Simulation summary

HSE06 + spin-orbit coupling gives the ZnCdSe (Zn fraction 0.125)/Zn₀.₇₅Cd₀.₂₅Se₀.₅Te₀.₅ heterojunction (substrate: Zn₀.₂₅Cd₀.₇₅Se(001)) an electron barrier from the first layer into the second of 0.715 eV, a hole barrier from the first layer into the second of -0.472 eV, a calculated first layer's gap of 1.44 eV and a calculated second layer's gap of 1.68 eV.
r2SCAN+rVV10 with HSE06 band edges gives monolayer SnO on HfN(100) (remark: this method failed a lab check: a barrier's change between two contacts, against spectra) an electron barrier of 1.33 eV and a hole barrier of 2.65 eV.
DFT (r2SCAN) gives InSc₃O (Pm3̄m) a volume of 17 Å³ per atom.
r2SCAN+rVV10 with HSE06 band edges predicts that rhombohedral CaCO₃(101̄4) on α-SeO₂(100) has a valence offset (film less substrate) of 1.45 eV and a conduction offset (film less substrate) of 3.57 eV.
r2SCAN+rVV10 gives the interface between Ni(001) and wolframite-type ZnWO₄(010) a spacing of 1.75 Å.
DFT (r2SCAN) gives Sr₃Au on amorphous Al₂O₃ (remark: a learned potential made the glass) a work function of the parted electrode of 2.53 eV.
HSE06 + spin-orbit coupling gives the AlGaN (Al fraction 0.625)/AlN heterojunction (substrate: AlN(101̄0)) an electron barrier from the first layer into the second of 0.550 eV, a calculated first layer's gap of 4.71 eV and a calculated second layer's gap of 5.64 eV.
DFT (r2SCAN) predicts that PtW on amorphous HfO2 (remark: a learned potential made the glass) has a work function of the parted electrode of 4.69 eV and a unrelaxed work of separation of 2.37 J/m².